DFT results

compound & symmetry & case & method & remark & maximum spin magnetic moment on a single atom [μ_B] \\
\hline
Np$_{2}$Se$_{5}$ (neptunium selenide) & P4$_{2}$/nmc, no. 137 & (001) surface, thickness t = 15.5 Å & DFT (r2SCAN) & doubtful: the k-mesh, or the interpolation on it, may be too coarse & 3.613 \\
inverse spinel NiMn$_{2}$O$_{4}$ & Imma, no. 74 & - & MS1 & - & 4.274 \\
CrBO$_{4}$ & I-4, no. 82 & - & DFT (r2SCAN) & - & 1.053 \\
Na$_{2}$Cu$_{3}$Ge$_{4}$O$_{12}$ & P-1, no. 2 & - & DFT-LDA & not the ground state & 0.000 \\